Task: estimate the RPBE result for Ir at a Σ = 19 (116)[1-10] symmetric tilt GB in body-centred cubic Mo (solute concentration at the boundary of 1 atom/0.61 nm²) (remark: the same calculation in r2SCAN missed its lab check).
Answer: E_seg at the most favorable segregation site, relative to a substitutional site in bulk Mo (negative if bound) -1.52 eV